{"formula": "amorphous Al2O3 with 7.2 F per nm²", "case": "reaction Al(NMe2)* + 2 F* → Al vacancy + AlF2(NMe2)(g) at a top Al atom (originally bonded to 2 O and 2 F), 1.11 nm² cell", "xc": "RPBE//r²SCAN+rVV10", "remark": "not checked against measurements; one patch of a glass that a learned potential made; the surface is metastable, as it has a lower form", "desorption energy of the etch product [eV]": 1.38}
{"formula": "α-AlF3 (11-20)", "case": "reaction Al(CH3)* + 2 F* → Al vacancy + AlF2(CH3)(g) at a top Al atom (originally bonded to 5 F), lateral cell area of 1.39 nm²", "xc": "RPBE//r²SCAN+rVV10", "remark": "not checked against measurements", "desorption energy of the etch product [eV]": 2.02}
{"formula": "fluorinated (-111) surface of monoclinic HfO2 with 18.3 F atoms per nm²", "case": "reaction Hf(acnac)2* + 2 F* → Hf vacancy + HfF2(acnac)2(g) (acnac = 4-iminopent-2-en-2-olate) at a top Hf atom (originally bonded to already come out onto the surface, 6.3 Å from its site, and has 6 F), on a reconstructed surface, cell area 1.31 nm²", "xc": "RPBE//r²SCAN+rVV10", "remark": "not checked against measurements; the surface has many rebuilt forms, and lower ones may exist; the surface is metastable, as it has a lower form", "desorption energy of the etch product [eV]": 0.58}
{"formula": "bare bixbyite In2O3(111)", "case": "reaction InCl3(CH3CN)* + 3 H* (on O) → In vacancy holding 3 H + InCl3(CH3CN)(g) at a top In atom (originally bonded to 5 O), 1.78 nm² cell", "xc": "RPBE//r²SCAN+rVV10", "remark": "not checked against measurements; a state may be metastable; the last uptake includes an O atom's return to its site", "desorption energy of the etch product [eV]": 0.82}
{"formula": "(100)-oriented HfF4 surface", "case": "reaction Hf* + 4 F* → Hf vacancy + HfF4(g) at a top Hf atom (originally bonded to 6 F), lateral cell area of 1.52 nm²", "xc": "RPBE//r²SCAN+rVV10", "remark": "not checked against measurements", "desorption energy of the etch product [eV]": 0.81}